DFT results

| Compound | Case | Functional | Remark | Log10 of the zero-point-corrected forward rate per second (at 125 °C) | Log10 of the zero-point-corrected forward rate per second (at 400 °C) | Log10 of the zero-point-corrected reverse rate per second (at 125 °C) | Log10 of the zero-point-corrected reverse rate per second (at 400 °C) |
|---|---|---|---|---|---|---|---|
| dangling bond of Si3≡C• type near the SiO₂ interface with both polar faces of 4H-SiC (model 3) | 0.8 Å into the 4H-SiC from interface 2, the C face, (000-1), of 4H-SiC against SiO2, total charge 0, reaction: C-H → bare C + H in a nearby bond | r²SCAN + transition-state theory with a kT/h prefactor | one path at one site in one model; the bonds that change differ from those named; the same calculation in HSE06 missed its lab check | -30.6 | -12.6 | 10.2 | 11.6 |
| SiO₂ on (001)-oriented Si | Si dangling bond (backed by three Si, a model of the Pb1 centre) near the interface, 0.6 Å into the Si from interface 2, total charge 0, reaction: Si-H + HCl → Si-Cl + H2 | r²SCAN + transition-state theory with a kT/h prefactor | one path at one site in one model; not checked against measurements | 0.8 | 6.0 | -8.1 | 0.7 |